At the mBJ level, Ag1 Nb1 O3 [Pm-3m] (using the NaNbO3 cell parameters) shows a harmonic mean of the directional hole effective masses of 1.526 m₀. According to DFT-PBE, Nb1 O5 Ta1 [P2/m] (remark: doubtful) has a harmonic mean of the directional hole effective masses of 5.491 m₀. According to mBJ, Sc4GaAl3N8 [Pm] has a harmonic mean of the directional hole effective masses of 0.449 m₀. At the mBJ level, KCuO [I4/mmm] (remark: doubtful) shows a harmonic mean of the directional hole effective masses of 1.724 m₀. At the DFT (LDA) level, Al1 In1 S4 Zn1 [I-4] (remark: doubtful) shows a harmonic mean of the directional hole effective masses of 0.433 m₀. According to DFT-PBE, Bi2 Fe1 La1 O6 [R3] (remark: doubtful) has a harmonic mean of the directional hole effective masses of 2.131 m₀. At the DFT-PBEsol level, Ga2Al3Sb2As3 [Cm] shows a harmonic mean of the directional hole effective masses of 0.103 m₀. At the DFT-PBE level, Cd1 Hg1 S4 Zn2 [Cm] (-2% isotropic strain within the (100) plane) shows a harmonic mean of the directional hole effective masses of 0.301 m₀. At the BLYP level, Hf1 O9 Pb3 Ti2 [Cmmm] (at 8 gigapascals) shows a harmonic mean of the directional hole effective masses of 0.492 m₀. According to DFT-PBEsol, Mg5ZnO6 [Cmmm] (at 5 GPa) has a harmonic mean of the directional hole effective masses of 0.808 m₀. At the optB88-vdW level, Hf4 Se10 Zr1 [P-3m1] (+1.2% isotropic strain within the (0001) plane) (remark: doubtful: the gap is so narrow that the bands may be inverted) shows a harmonic mean of the directional hole effective masses of 0.406 m₀. At the DFT (LDA) level, ZnSnN2 [R-3m] (on the lattice of ZnGeN2) (remark: doubtful) shows a harmonic mean of the directional hole effective masses of 0.437 m₀.